When Ga2PtHf2 (space group C2/m) is calculated with PBEsol, the E_form is -0.74 eV/atom.
When a neutral O vacancy (VO) (next to 2 Al and 1 Te) in Al2CoTeO8 (space group Cmmm) (supercell of 24 atoms) is calculated with PBEsol+DMFT, the maximum dynamically screened moment of a d shell in the paramagnetic state is 3.663 μB and the largest instantaneous d-electron local moment is 3.704 μB.